Computed values

| Crystal | Space group | System | Method | Remark | Seebeck coefficient at 300 K (doping 1e+18 per cm³) [μV/K] | Seebeck coefficient at 300 K (doping 1e+19 per cm³) [μV/K] | Seebeck coefficient at 300 K (doping 1e+20 per cm³) [μV/K] | Seebeck coefficient at 300 K (doping 1e+21 per cm³) [μV/K] |
|---|---|---|---|---|---|---|---|---|
| Au4SnP10 | R3m | electrons | r2SCAN+SOC | The undoped crystal's own electrons and holes change the coefficient by 10 μV/K or more up to 10²⁰ per cm³ at 300 K, up to 10²⁰ at 600 K and up to 10²⁰ at 900 K, and the second set's often at heavier doping and lower temperature too. Those values hang on the overlap, and on giving electrons and holes the same relaxation time. r2SCAN can close a real gap. HSE06 gives these bands no gap | 0 | 0 | -6 | -21 |